First-principles data

Q: What does PET-MAD-S 1.6 (machine-learned potential) give for YZrSn2 (space group Pm)?
A: The highest zone-centre vibration of the computed cell is 209.2 cm⁻¹.